Calculated properties

Q: What does HSE06 on r2SCAN geometries give for a Zn atom (neighbours O at 1.87, 2.10, 2.21 and 2.30 Å; H at 1.67 Å; nearest metal Zn at 2.62 Å; 1.67 Å from the defect) at interstitial H (charge -1; as H on metal; nearest metals Zn at 1.7 Å, Zn at 1.7 Å, Zn at 2.4 Å, Zn at 2.5 Å and Zn at 3.0 Å) in a-InGaZnO4 obtained at a quenching rate of 270 K ps⁻¹ (remark: such values missed their lab check; a learned potential made the glass; usually not the lowest form at this charge; the sign means little, as η is near 1)?
A: The C_Q (e²qQ/h) of ⁶⁷Zn is -37.6 MHz and the η (EFG) is 0.94.